Hg2WTe2O8 (space group P-1) / r2SCAN / electronic dielectric permittivity εel (r2SCAN meta-GGA): 3.76
BaGaSnH (space group P-3m1) / r2SCAN / electronic dielectric permittivity εel (r2SCAN meta-GGA): 17.54
Ag3NbTe4 (space group P-43m) / r2SCAN / electronic dielectric permittivity εel (r2SCAN meta-GGA): 7.20
Hg3SbS4Cl (space group R3) / r2SCAN / electronic dielectric permittivity εel (r2SCAN meta-GGA): 6.07
Cs2NaLaBr6 (space group I4/m) / r2SCAN / electronic dielectric permittivity εel (r2SCAN meta-GGA): 2.93
Ca2TiO4 (space group Pmc2_1) / r2SCAN / electronic dielectric permittivity εel (r2SCAN meta-GGA): 4.61
CaZnPF (space group P4/nmm) / r2SCAN / electronic dielectric permittivity εel (r2SCAN meta-GGA): 6.57
half-Heusler LuPtSb (space group F-43m) / r2SCAN / electronic dielectric permittivity εel (r2SCAN meta-GGA): 19.25